* nitrogen-on-oxygen substitutional defect in InGaZnO4 (amorphous, 3 K/ps cooling), at an O site originally bonded to Ga at 1.84 Å, In at 2.06 Å, In at 2.12 Å, Fermi level at the conduction band minimum, against ½N2 and ½O2: HISS (remark: a learned potential made the glass; not checked against measurements, and a related check on crystals missed; a single hole may be bound too weakly; one site in one model) defect formation energy E^f[X^q] for q = 0 4.62 eV